First-principles data

| crystal | system | functional | shortest Ti-Ni distance [Å] | shortest Ti-Al distance [Å] | Bader charge of the Ti solute [e] | expansion normal to the boundary, relative to the clean one [Å] |
|---|---|---|---|---|---|---|
| Ti-on-Al substitutional defect at a CsCl-type NiAl Σ5 (210)[001] symmetric tilt CSL boundary | 1.36 at/nm² of solute | r2SCAN | 2.46 | 2.88 | 1.38 | 0.00 |